Computed values

Compound & Symmetry & System & Method & Remark & Result & expt. \\
\hline
MoSe2 (molybdenum diselenide) & - & Fe replacing Mo in a sheet, 25% Fe-doped & DFT-PBEsol & - & total spin magnetic moment of the cell 2 Bohr magnetons; highest spin moment of any atom 1.869 Bohr magnetons & - \\
HfTi3AuZn & Cm & - & DFT-PBEsol & - & E_f -0.3 eV atom⁻¹ & - \\
WMo3N4 & P-6m2 & - & DFT-PBEsol & - & lowest zone-center optical phonon frequency (negative if imaginary) 112.9 cm⁻¹ & - \\
Sn2Ge2SeTe3 & Pm & nanosheet, 2 monolayers & HSE06@PBE & doubtful: the step to a band edge, which was taken from another method's bands, may not hold here & calculated E_g 0.4 eV & - \\
HfTiSi2 & Pmn21 & (100) surface, 7.4 Å film & DFT-PBE & - & N(E) within ~0.2 eV of E_F 0.593 states/eV per atom & - \\
BiInO3 (bismuth indate) & R32 & neutral Bi antisite on the In site, cell size N_atoms = 30 & HSE03 & - & calculated largest energy gap near the Fermi level 2.808 eV; calculated HOMO-LUMO energy gap ΔE_HL 2.808 eV & - \\
GaAl4As5(100) surface & Imm2 & 8.0 Å slab & DFT (LDA) & doubtful: it includes the strain energy of another functional's geometry & γ_surf 0.9 J/m2 & - \\
8H-silicon carbide & - & - & DFT-PBE & - & lattice constant a 3.100 angstrom; c-axis length 20.27 angstrom & a = 3.079, c = 20.147 Å (8H, 300 K) \\
vacancy-ordered double perovskite Rb2WCl6(111) surface & Fm-3m & 11.4 Å slab & r²SCAN+rVV10 & - & N(E) within ~0.2 eV of E_F 1.266 states/eV per atom & - \\
epsilon-FeSi-type nickel monosilicide(001) surface & - & 6.8 Å slab & DFT (LDA) & - & work function 4.8 eV & NiSi (Pnma): work function = 4.84 eV (approximate value) \\
InN (indium nitride) & - & Pb replacing In, 12.5% Pb-doped & PBE+D3(BJ) & - & calculated HOMO-LUMO energy gap ΔE_HL 0.000 eV & - \\
beta-magnesium chloride & - & Se replacing Cl, 1-in-36 doping, with +1% equibiaxial strain parallel to (0001) & PBEsol+D3(BJ) & doubtful: it includes the strain energy of another functional's geometry & substitution energy 3.4 eV & - \\